Calculated properties

When MgZrS2 (space group P63/mmc) is calculated with r2SCAN, the calculated lowest direct bandgap is 0.53 eV.

When NaCuTe (space group P6_3/mmc) is calculated with r2SCAN+rVV10, the decomposition energy ΔEd (compound minus competing phases) is 24 meV atom⁻¹.

We ran PBEsol+DMFT at 600 K, paramagnetic on Mg5Mn2O8 (space group Immm) (double counting: following, kelvin: 600) and found that its maximum persistent local moment μ_loc (one Cartesian component, paramagnetic DMFT) is 4.8 Bohr magnetons and its largest equal-time local moment along one axis in DMFT is 4.82 Bohr magnetons.

When Cs3Sb2I6Cl3 (space group P-3m1) is calculated with HSEsol, the calculated lowest direct bandgap is 2.03 eV, the calculated band gap in the presence of spin-orbit coupling is 1.89 eV, the crystal density is 4.46 g/cm³ and the decomposition energy ΔEd (compound minus competing phases) is 15 meV atom⁻¹.

When lithium monoboride (LiB) (space group R-3m) is calculated with r2SCAN, the formation enthalpy is 0.08 eV atom⁻¹.

When Li2Cu2HfSe4 (space group Pban) is calculated with PBE, the formation enthalpy is -0.84 eV atom⁻¹.

We ran HSEsol on AgMg2AlS4 (space group Pnma) and found that its formation enthalpy is -1.23 eV atom⁻¹.

We ran PBE on TlBiF4 (space group P3121) and found that its crystal density is 7.02 g/cm³, its decomposition energy ΔEd (compound minus competing phases) is 6 meV atom⁻¹ and its cohesive energy (E_coh) is 3.74 eV atom⁻¹.

We ran PBE on CsBaVS4 (space group P21/m) and found that its crystal density is 3.26 g/cm³, its decomposition energy ΔEd (compound minus competing phases) is -90 meV atom⁻¹ and its cohesive energy (E_coh) is 4.33 eV atom⁻¹.

When BaPtPbF (space group P4/nmm) is calculated with r2SCAN, the formation enthalpy is -1.91 eV atom⁻¹.

When KAuTe2 (space group Pmmm) is calculated with HSE06, the calculated E_gap is 0.00 eV.

We ran r2SCAN on V2IrB2 (space group Cmmm) and found that its crystal density is 10.46 g/cm³, its cohesive energy (E_coh) is 6.52 eV atom⁻¹ and its DOS(EF) is 0.58 per eV per atom.

When MoNi7 (space group Fm-3m) is calculated with PBE, the calculated E_gap is 0.00 eV.

When LiHf2Mo (space group Fm-3m) is calculated with r2SCAN, the crystal density is 10.64 g/cm³, the decomposition energy ΔEd (compound minus competing phases) is 143 meV atom⁻¹, the cohesive energy (E_coh) is 4.90 eV atom⁻¹ and the DOS(EF) is 0.63 per eV per atom.

When HgPtSe3 (space group C2/m) is calculated with r2SCAN+rVV10, the formation enthalpy is -0.32 eV atom⁻¹.

When La5As3Te (space group P6_3/mcm) is calculated with r2SCAN, the crystal density is 6.69 g/cm³, the decomposition energy ΔEd (compound minus competing phases) is 271 meV atom⁻¹, the cohesive energy (E_coh) is 4.80 eV atom⁻¹ and the DOS(EF) is 0.81 per eV per atom.